| formula | space group | method | remark | net magnetic moment [μB/atom] |
|---|---|---|---|---|
| rhombohedral B₆CrO₁₈Sr₆Y | R-3 | HSE06 | the magnetic order is undecided | 0.09 |